## GaSb (space group F-43m) doped with 5.5×10²⁰ cm⁻³ Hg occupying 3.12% of the Ga sublattice, periodically arranged neutral impurities, cell dimensions from r2SCAN+rVV10 for the undoped crystal, no spin-orbit interaction
TASK on r²SCAN geometries results
remark: the same calculation in HSE06 missed its lab check
computed bandgap shift upon doping, measured between the host-like band edges: -0.078 eV

## wurtzite GaN in P63mc, Sn on Ga's site next to interstitial H, charge +1, spin 1/2, about Cs symmetry, nucleus: N with 1 H at 1.03 Å and 3 Ga at 1.97 Å, 2.54 Å from the atom with the most spin
DFT-HSE06 results
remark: this charge is never the stable one
integrated p spin density inside the atomic PAW sphere: 0.029 electrons

## a-In–Ga–Zn–O with cation ratio In:Ga:Zn = 1:3:2, Ga atom (bonded to 4 O at 1.82 to 1.86 Å), non-defective cell, melt-quench realization 6
r²SCAN with semicore states results
remark: such values missed their lab check; a learned potential made the glass
gallium-71 quadrupolar coupling C_Q: 24.9 MHz

## Ge–Ge bond cleavage in Ge(OH)3-GeH3 (Ge cluster model) by H2O, assisted by H3PO4, in aqueous solution, 3 additional explicit water molecules, 1 M etchant, associative mechanism
PBE0-D3(BJ)/SMD//B3LYP-D4 results
remark: this method missed its lab check
Gibbs free energy of INT4 relative to the separated reactants (bond broken, new group on the centre) at 25 °C: 150.3 kJ/mol
ΔG(separated reactants → product complex) at 25 °C: 32.6 kJ/mol

## Q³ α-cristobalite SiO2(101) surface (4.9 SiOH nm⁻²), band of the bend of OH bonded to Si (mixed with the Si-O stretch of OH bonded to Si; the lower in wavenumber of 2 such; one mode per cell) at the reacting site after the step O-HfCl3* + H2O2 → O-HfCl2(OOH)* + HCl (earlier: HfCl4 binds at O-H and loses Cl as HCl), cell area 1.6 nm²
r²SCAN+rVV10 results
remark: such values missed their lab check in r2SCAN+rVV10; the product may have lower forms
harmonic frequency: 871 cm⁻¹

## amorphous ternary oxide containing indium and gallium in a mole ratio of 1 to 2, Ga atom (bonded to 4 O; 3.14 Å from the defect) at an O vacancy (charge 0; the missing O was bonded to 1 In and 2 Ga; nearest metals In at 1.7 Å, Ga at 1.8 Å, Ga at 2.8 Å, Ga at 3.1 Å and In at 3.3 Å)
LAK on r²SCAN geometries results
remark: such values missed their lab check; a learned potential made the glass; includes a lasting rearrangement of the glass
gallium-71 quadrupolar coupling C_Q: 13.4 MHz

## monoclinic ZrO2 in P21/c, Cl on O's site next to Ga on Zr's site, charge -1, spin 1/2, on the O site with 3 Zr at a mean 2.09 Å, about C1 symmetry, nucleus: O with 4 Zr at 2.12 to 2.30 Å, 2.12 Å from the atom with the most spin
DD-PBE0 on HSE06 geometries results
remark: this charge is never the stable one
isotropic ¹⁷O hyperfine constant A_iso: 1.19 MHz
axial component of the ¹⁷O hyperfine tensor, (A∥ − A_iso)/2: -6.51 MHz
integrated spin magnetization in the atom's Voronoi volume: 0.073 electrons

## 4H-SiC in P63mc, Ga on Si's site next to interstitial H, 4H polytype, charge -1, spin 1/2, on the quasi-cubic site of Si, about Cs symmetry
DFT-HSE06 results
remark: this charge is never the stable one
combined contribution of all carbon atoms to the net spin magnetisation: 0.34 electrons
combined contribution of all gallium atoms to the net spin magnetisation: 0.01 electrons
combined contribution of all hydrogen atoms to the net spin magnetisation: 0.48 electrons
combined contribution of all silicon atoms to the net spin magnetisation: 0.16 electrons

## isolated slab with 6 metal-atom layers built from bulk ferroelectric Pca21 ZrO2 in the (001) orientation, polar direction [001], 1×2 periodicity, 2 each of OH⁻/H⁺ adsorbed on the positive/negative surface, 2 Zr-site In and 1 V_O, all per 53 Å² cell, dopants in the film's center
r²SCAN+rVV10 results
remark: not checked against measurements; includes a rearrangement of a face; sensitive to the arrangement of H; its sign can depend on which middle layer the dopants took
E_vac offset change vs. undoped film (P+ face minus P− face): -1.35 eV

## reaction Ru(EtCp)2* → Ru(cyclo[C(CH2CH2)CHCHCHCH])(EtCp)* + H* on Al/Ru-terminated RuAl(110)
RPBE//rev-vdW-DF2 results
remark: this method puts whole depositions too far uphill; an adsorbate's ring lies on the surface, and has nearly left its metal
reaction energy with each species adsorbed separately: -0.35 eV

## regular Si-Si bond near the SiO2/Si0.5Ge0.5(001) interface with Si0.5Ge0.5 strained to Si, 1.6 Å into the Si0.5Ge0.5 from interface 1, total charge 0, reaction: Si-Si + NH3 → Si-NH2 + H-Si
r²SCAN+rVV10 results
remark: one path at one site in one model; an end point may not be fully relaxed; not checked against measurements
backward barrier: 1.70 eV

## amorphous ternary oxide containing indium and gallium in a mole ratio of 1 to 5, O atom (neighbours Ga at 1.82 Å (which has 3 O), Ga at 1.88 Å (4 O), Ga at 2.00 Å (5 O); 1.69 Å from the defect) at an O vacancy holding one H (charge 0; as H on metal; the missing O was bonded to 3 Ga; nearest metals Ga at 1.9 Å, Ga at 1.9 Å, Ga at 2.5 Å, Ga at 3.3 Å and Ga at 3.5 Å)
LAK on r²SCAN geometries results
remark: not checked against measurements; a learned potential made the glass; this form is never the stable one in HSE06
Fermi contact coupling A_iso of ¹⁷O: -76.0 MHz
¹⁷O HFC tensor principal value of least magnitude: -60.0 MHz
¹⁷O hyperfine coupling A_yy (intermediate-magnitude principal value): -61.0 MHz
largest-magnitude principal value of the ¹⁷O hyperfine tensor: -107 MHz

## oxidative addition [Rh(Me-amd)(CO)2] + PH3 → [RhH(Me-amd)(PH2)(CO)2] in the gas phase, Me-amd: N,N'-dimethylacetamidinate
transition-state theory with Eckart tunneling on ωB97M-V//ωB97X-D3(BJ) results
remark: this method missed its lab check on rates; may be far slower at low pressure
base-10 logarithm of the limiting high-pressure rate constant k_∞ in cm³ molecule⁻¹ s⁻¹ at 100 °C: -23.1
base-10 logarithm of the limiting high-pressure rate constant k_∞ in cm³ molecule⁻¹ s⁻¹ at 200 °C: -21.1
base-10 logarithm of the limiting high-pressure rate constant k_∞ in cm³ molecule⁻¹ s⁻¹ at 300 °C: -19.7
base-10 logarithm of the limiting high-pressure rate constant k_∞ in cm³ molecule⁻¹ s⁻¹ at 400 °C: -18.8

## Bi_4 on clean MgO(100), lowest-energy structure found, unreacted with the surface
DFT-PBEsol results
remark: the same calculation in r2SCAN+rVV10 missed its lab check
island binding energy per atom with respect to well-separated adatoms (> 0 if bound): 1.97 eV
dissociation energy for loss of one atom as an isolated adatom: 3.13 eV
cluster binding energy per atom with respect to atoms in vacuum (> 0 if bound): 2.51 eV
E_2 + E_2 − E_N (adsorbed clusters, N the total number of atoms): 2.94 eV

## NH2/NH-terminated β-Si3N4(0001) (6.0 and 6.0 nm⁻², respectively), reaction Si-N-H* + AlCl3 → Si-N-AlCl2* + HCl (next cycle's ligand exchange; following N-H* + SiCl4 → N-SiCl3* + HCl and then N-SiCl3* + NH3 → N-SiCl2(NH2)* + HCl and then N-SiCl2(NH2)* + NH3 → N-SiCl(NH2)2* + HCl and then N-SiCl(NH2)2* + NH3 → N-Si(NH2)3* + HCl; the grafted Si is bonded to one NH of the surface), 1.50 nm² supercell
HSE06-D3(BJ)//r²SCAN+rVV10 results
remark: not checked against measurements
adsorption energy E_ads of the reactant (negative = exothermic): -2.56 eV
E_rxn (non-interacting reactants to non-interacting products): -1.45 eV
ΔE_rxn from separated reactants to products still adsorbed on the surface: -1.82 eV
energy required to desorb the gaseous product: 0.37 eV

## decomposition of WOCl4* to WOCl3* + Cl* over silicon-terminated tetragonal WSi2(112) with preadsorbed iodine (5.6 atoms/nm²), surface cell area 1.24 nm²
rev-vdW-DF2 results
remark: this method missed its lab check on clean surfaces' barriers; the layer has a lower arrangement that the search missed; the barrier may be too high, as the path starts above the reactants' lowest state; the saddle has no imaginary mode on a rigid slab; the surface itself rearranges; the layer rearranges into a higher form than its reference, and a lower one may exist; may include a further rebuilding of the surface; it binds differently on the clean surface; the clean surface's value is doubtful
change in apparent activation energy relative to the clean surface, both measured from the gas phase: 2.06 eV